First-principles data

Crystal & Symmetry & Case & Functional & Remark & Result \\
\hline
PdPtGeSi(100) & Pmn21 & 3.6 Å thick layer & rev-vdW-DF2 & doubtful: it includes the strain energy of another functional's geometry & surface energy 1.16 J/m² \\
AlGaBP3 & Pm & - & DFT (PBE) & - & formation energy -0.29 eV per atom \\
Nb2GeS(010) & Imm2 & 5.2 Å thick layer & DFT (PBEsol) & - & density of states within about 0.2 eV of the Fermi level 0.781 states/eV per atom \\
Ir2Pd3(001) & Immm & 6.8 Å thick layer & MACE-MPA-0 (machine-learned potential) & - & surface energy 1.68 J/m² \\
W3MoS6Se2 & Cm & freestanding sheet, 1-layer slab & PET-OMat-S+D3(BJ) (machine-learned potential) & - & cleavage energy 0.52 J/m² \\
Pt3S2Se4 & P-3m1 & - & DFT (PBE) & - & density of states within about 0.4 eV of the Fermi level 0.212 states/eV per atom \\
full-Heusler LiIrGa2(110) & - & 6.4 Å thick layer & r2SCAN meta-GGA & - & density of states within about 0.2 eV of the Fermi level 0.413 states/eV per atom \\
Mg3Cd4 & C2/m & - & DFT-LDA & - & volume 20.1 Å³ per atom \\
W2MoS3Se3 & Cm & - & DFT-LDA & - & volume 18.3 Å³ per atom \\
Sc3In2N5 & R-3m & Sc_In (q = 0) defect, simulation box of 30 atoms & r2SCAN meta-GGA & - & calculated widest gap near the Fermi level 1.552 eV; calculated gap between filled and empty levels 1.552 eV \\
CoCu(11-20) & R-3m & 8.6 Å thick layer & DFT (PBEsol) & - & mean distance to the nearest neighbour 2.379 Å; distance between the film's outermost nuclei 7.384 Å; shortest distance between two atoms 2.281 Å \\
Hf7ZrCN7 & P1 & neutral N vacancy (site 5 of 7), 32-atom cell & DFT (PBEsol) & - & density of states within about 0.4 eV of the Fermi level 0.278 states/eV per atom \\
CuMnSb & I-4m2 & O_i (q = 0) defect, simulation box of 24 atoms & DFT-LDA & - & density of states within about 0.4 eV of the Fermi level 0.463 states/eV per atom; net spin moment of the cell 0.090 μB; largest spin moment on one atom 3.897 μB \\
ScGaF6 & R-3 & - & PET-MAD-S 1.6 (machine-learned potential) & - & bulk modulus 22 GPa \\
Zr3RuW2Si3 & - & slab cut parallel to the (010) plane, ~12 Å slab cut parallel to {10-10} of the hexagonal parent structure, with C occupying the outermost Si sites & HSE06 hybrid DFT & - & work function 3.51 eV \\
GeSb2Te4 & R3m & freestanding sheet, 1-layer slab & revPBE & - & calculated smallest direct gap 0.569 eV \\
FeCo3(111) & Pm-3m & 6.0 Å thick layer & vdW-DF-cx & doubtful: it includes the strain energy of another functional's geometry & surface energy 2.87 J/m² \\
TiMoC & P3m1 & Mo_i (q = 0) defect, simulation box of 27 atoms & DFT (PBEsol) & - & density of states within about 0.4 eV of the Fermi level 0.468 states/eV per atom \\
K2S & Fm-3m & (111) surface, 17.0 Å film & HSE06@PBE & - & calculated smallest direct gap 3.080 eV \\
Sc6AlInN8 & P2 & - & DFT (PBEsol) & - & calculated band gap 0.65 eV \\
Zn2SeS & P-4m2 & - & DFT (PBEsol) & - & elastic constant C44 42.11 GPa; Poisson's ratio (Hill average) 0.311; longitudinal speed of sound in a polycrystal 4.832 km/s; transverse speed of sound in a polycrystal 2.530 km/s; elastic Debye temperature 306.4 K \\
CuGaS2 & Pmn21 & V_S (q = 0) defect (next to 1 Cu and 3 Ga), simulation box of 32 atoms & DFT (PBE) & - & density of states within about 0.4 eV of the Fermi level 0.238 states/eV per atom \\
InGa2AsSb2 & Cm & Ga_In (q = 0) defect (site 1 of 2), simulation box of 36 atoms & DFT (PBEsol) & - & mean outward shift of the defect site's first shell of neighbours -0.131 Å; largest shift of a host atom 0.151 Å \\
InGaP2(11-20) & P3m1 & 4.0 Å thick layer & DFT-LDA & - & ionization potential 5.86 eV \\
CoNi3GeSi3 & Pm & - & r2SCAN meta-GGA & doubtful: it includes the strain energy of another functional's geometry & formation energy -0.41 eV per atom \\
HfSi3O8 & Immm & - & DFT (PBEsol) & - & density 5.982 g/cm³; mean distance to the nearest neighbour 1.808 Å; lattice constant a 5.693 Å; lattice constant b 6.037 Å; lattice constant c 6.313 Å; mean distance from Si to its 6 nearest neighbours 1.825 Å \\
YMoSe3 & P3m1 & - & PBE+rVV10L & - & density of states within about 0.2 eV of the Fermi level 0.482 states/eV per atom; spin polarisation near the Fermi level 3.86 %; largest spin moment on one atom 1.076 μB \\
Co2FeSi & Fm-3m & In_Si defect, site fraction 1/8 & DFT (PBE) & - & lattice constant a 5.669 Å; mean distance from the doped site to its 8 nearest neighbours 2.566 Å; change in volume per atom 2.628 % \\
Ag2F & P-3m1 & (11-20) surface, 7.2 Å film & DFT (PBE) & - & density of states within about 0.2 eV of the Fermi level 0.139 states/eV per atom \\
Li2HCl & R-3m & (11-20) surface, 11.6 Å film & DFT (PBEsol) & - & surface energy 0.32 J/m² \\
2H-SnS2 & - & - & r2SCAN+D3(BJ) & - & mean electron effective mass 0.43 electron masses \\
Cd5MgS5Se & P31m & - & CHGNet 0.3.0 (machine-learned potential) & - & volume 26.3 Å³ per atom \\